pyrite-type platinum diarsenide | DFT-r2SCAN | vibrational Helmholtz free energy at 50 K 36 meV per atom | vibrational Helmholtz free energy at 100 K 33 meV per atom | vibrational Helmholtz free energy at 200 K 18 meV per atom | vibrational Helmholtz free energy at 298 K -8 meV per atom | vibrational Helmholtz free energy at 600 K -129 meV per atom | vibrational Helmholtz free energy at 1000 K -349 meV per atom
trigonal Pr$_{2}$O$_{2}$S (praseodymium oxysulfide) (No. 164) | DFT-r2SCAN | vibrational Helmholtz free energy at 50 K 47 meV per atom | vibrational Helmholtz free energy at 100 K 45 meV per atom | vibrational Helmholtz free energy at 200 K 32 meV per atom | vibrational Helmholtz free energy at 298 K 10 meV per atom | vibrational Helmholtz free energy at 600 K -96 meV per atom | vibrational Helmholtz free energy at 1000 K -296 meV per atom
hauerite (manganese disulfide) | DFT-r2SCAN | vibrational Helmholtz free energy at 50 K 39 meV per atom | vibrational Helmholtz free energy at 100 K 37 meV per atom | vibrational Helmholtz free energy at 200 K 22 meV per atom | vibrational Helmholtz free energy at 298 K -3 meV per atom | vibrational Helmholtz free energy at 600 K -121 meV per atom | vibrational Helmholtz free energy at 1000 K -337 meV per atom
BeCdSi2P4 (I-4) | DFT-r2SCAN | vibrational Helmholtz free energy at 50 K 58 meV per atom | vibrational Helmholtz free energy at 100 K 56 meV per atom | vibrational Helmholtz free energy at 200 K 46 meV per atom | vibrational Helmholtz free energy at 298 K 29 meV per atom | vibrational Helmholtz free energy at 600 K -64 meV per atom | vibrational Helmholtz free energy at 1000 K -244 meV per atom
CuS3O9 (Cc) | DFT-r2SCAN | vibrational Helmholtz free energy at 50 K 90 meV per atom | vibrational Helmholtz free energy at 100 K 88 meV per atom | vibrational Helmholtz free energy at 200 K 76 meV per atom | vibrational Helmholtz free energy at 298 K 58 meV per atom | vibrational Helmholtz free energy at 600 K -29 meV per atom | vibrational Helmholtz free energy at 1000 K -195 meV per atom
orthorhombic LaMgB$_{3}$O$_{7}$ (No. 67) | DFT-r2SCAN | vibrational Helmholtz free energy at 50 K 107 meV per atom | vibrational Helmholtz free energy at 100 K 106 meV per atom | vibrational Helmholtz free energy at 200 K 102 meV per atom | vibrational Helmholtz free energy at 298 K 92 meV per atom | vibrational Helmholtz free energy at 600 K 36 meV per atom | vibrational Helmholtz free energy at 1000 K -87 meV per atom
rhombohedral LuNb$_{6}$Cl$_{18}$ (No. 148) | r2SCAN+rVV10 | vibrational Helmholtz free energy at 50 K 37 meV per atom | vibrational Helmholtz free energy at 100 K 34 meV per atom | vibrational Helmholtz free energy at 200 K 18 meV per atom | vibrational Helmholtz free energy at 298 K -9 meV per atom | vibrational Helmholtz free energy at 600 K -132 meV per atom | vibrational Helmholtz free energy at 1000 K -354 meV per atom
Sr2GdBiO6 (P21/c) | DFT-r2SCAN | vibrational Helmholtz free energy at 50 K 51 meV per atom | vibrational Helmholtz free energy at 100 K 48 meV per atom | vibrational Helmholtz free energy at 200 K 35 meV per atom | vibrational Helmholtz free energy at 298 K 13 meV per atom | vibrational Helmholtz free energy at 600 K -94 meV per atom | vibrational Helmholtz free energy at 1000 K -292 meV per atom